Computed values

Compound  Symmetry  Method  Result
CrRh5Zn2  I4/mmm, No. 139  DFT-r2SCAN  intensity reflection coefficient at 450 nm 69 %; intensity reflection coefficient at 550 nm 69 %; intensity reflection coefficient at 633 nm 69 %; intensity reflection coefficient at 650 nm 69 %
La2I5Cl  Pm, No. 6  r2SCAN+rVV10  shortest La–Cl distance 2.90 Å; shortest La–I distance 3.25 Å
Ag10Si3S11  P-1, No. 2  DFT-r2SCAN  shortest Si–S distance 2.09 Å; shortest Ag–S distance 2.41 Å
La2MgGaN  P4/mmm, No. 123  DFT-r2SCAN  optical dielectric constant (real part, 633 nm) -1.1; imaginary part of the relative permittivity at 633 nm 19
La2NiPd3Al2  P3m1, No. 156  DFT-r2SCAN  mean atoms-in-molecules (AIM) basin volume for La 22.6 Å^3; mean atoms-in-molecules (AIM) basin volume for Ni 19.9 Å^3; mean atoms-in-molecules (AIM) basin volume for Pd 24.9 Å^3; mean atoms-in-molecules (AIM) basin volume for Al 11.4 Å^3
Mg3Ga2Sn2  C2/m  DFT-r2SCAN  ε″ (interband, 0.5 eV) 34; ε″ (interband, 0.75 eV) 22; ε″ (interband, 1 eV) 21; ε″ (interband, 1.25 eV) 22; ε″ (interband, 1.5 eV) 21; ε″ (interband, 2 eV) 25
Y2Au4ZnIn  P4/mmm  DFT-r2SCAN  calculated band gap 0.00 eV
Hf6GeSb2  P-62m, No. 189  DFT-r2SCAN  N(EF) 0.30 per eV per atom
Li3Y2PuTe6  C2/m, No. 12  r2SCAN+rVV10  Pu-site μ_spin magnitude (incl. SOC) 4.78 μ_B
LaIr2GaSn  P4/nmm  DFT-r2SCAN  ε″ (interband, 0.5 eV) 46; ε″ (interband, 0.75 eV) 27; ε″ (interband, 1 eV) 18; ε″ (interband, 1.25 eV) 27; ε″ (interband, 1.5 eV) 24; ε″ (interband, 2 eV) 20
KAl2Br7  P2_1/c, No. 14  r2SCAN+rVV10  shortest Al–Br distance 2.28 Å; shortest K–Br distance 3.29 Å
MnCo4Ge6  I-42m, No. 121  DFT-r2SCAN  mean atoms-in-molecules (AIM) basin volume for Mn 12.9 Å^3; mean atoms-in-molecules (AIM) basin volume for Co 12.2 Å^3; mean atoms-in-molecules (AIM) basin volume for Ge 16.1 Å^3
HgInSeCl  P3m1, No. 156  r2SCAN+rVV10  mean Bader charge on mercury atoms 0.04 e; mean Bader charge on indium atoms 1.26 e; mean Bader charge on selenium atoms -0.72 e; mean Bader charge on chlorine atoms -0.57 e
Ta5S8  P6_3/mmc, No. 194  DFT-r2SCAN  d ln M/d ln V 2.66; bulk modulus under hydrostatic loading 101 GPa
Ni2Pt  Immm  DFT-r2SCAN  N(EF) with SOC 1.13 per eV per atom; atomization energy per atom with SOC 4.85 eV per atom
NiVTe4  C2/m, No. 12  r2SCAN+rVV10  orbital-resolved DOS at EF for Ni 3d (eV⁻¹ per Ni atom) 0.22; orbital-resolved DOS at EF for V 3d (eV⁻¹ per V atom) 0.60; orbital-resolved DOS at EF for Te 5s (eV⁻¹ per Te atom) 0.010; orbital-resolved DOS at EF for Te 5p (eV⁻¹ per Te atom) 0.36